DFT results

## tetragonal AlGaNP (P-4m2)
PET-OMat-S (machine-learned potential) results
bulk modulus: 111 GPa

## trigonal Al2Cu3Ni (P-3m1)
PET-OMat-S (machine-learned potential) results
lowest q = 0 optical phonon frequency ν_opt (minus sign if imaginary): 68.92 cm^-1

## rhombohedral BiF6Rh (R-3)
WC results
cell volume per atom: 15.3 A^3/atom

## tetragonal Cu3IrMg4 (P4/mmm)
r2SCAN meta-GGA results
electron-phonon resistivity at 300 K: 8.9 μΩ·cm

## hexagonal AlN (P63/mmc)
DFT-LDA results
lowest q = 0 optical phonon frequency ν_opt (minus sign if imaginary): 208.7 cm^-1

## monoclinic Co4FePd (P2/m)
r2SCAN meta-GGA results
calculated energy band gap: 0.00 eV

## tetragonal GaO4V (I-4)
DFT (PBEsol) results
a-axis length: 5.508 Å
cell length c: 8.072 Å
ρ: 2.505 g/cc
mean nearest-neighbour distance: 1.724 Å

## Ba3As2P4N8O6 (P-1), -1.2% uniaxial strain along [001]
MACE-MPA-0 (machine-learned potential) results
cell volume per atom: 13.9 A^3/atom

## rhombohedral BiCsTe2 (R3m)
DFT (PBEsol) results
remark: doubtful
low-frequency dielectric constant: 27.1

## rhombohedral AgGeP (R3m)
r2SCAN meta-GGA results
lowest q = 0 optical phonon frequency ν_opt (minus sign if imaginary): 70.89 cm^-1

## tetragonal InTi3 (I4/mmm), uniaxial [001] strain of +2%
HSE06 hybrid DFT results
lowest q = 0 optical phonon frequency ν_opt (minus sign if imaginary): 22.77 cm^-1

## CsRbCa2Bi2 (P4mm)
MS0 results
electron band mass: 0.17 m_e

## orthorhombic BaMgSe2 (Cmcm)
GW (G₀W₀@PBEsol) results
calculated energy band gap: 3.08 eV

## ScAlO3 (Pmn21), on the lattice of GaAlO3
HLE17 results
calculated energy band gap: 4.44 eV

## rhombohedral AsCaLaS (R3m)
r²SCAN+D3(BJ) results
cell volume per atom: 26.4 A^3/atom

## B2 AlRu (Pm-3m)
revTPSS results
density of states N(E) averaged over approximately EF ± 0.4 eV: 0.763 states/eV per atom